{"formula": "KZnSb", "sg": "P63/mmc", "xc": "r²SCAN+rVV10", "centroid of the K-projected phonon DOS [cm^-1]": 107, "centroid of the Zn-projected phonon DOS [cm^-1]": 137, "centroid of the Sb-projected phonon DOS [cm^-1]": 107}
{"formula": "CuSrSbOSe2", "sg": "P2_1/m", "xc": "DFT (r2SCAN)", "Sr RMS displacement per axis at 298 K [Å]": 0.102, "Cu RMS displacement per axis at 298 K [Å]": 0.136, "Sb RMS displacement per axis at 298 K [Å]": 0.113, "O RMS displacement per axis at 298 K [Å]": 0.100, "Se RMS displacement per axis at 298 K [Å]": 0.103}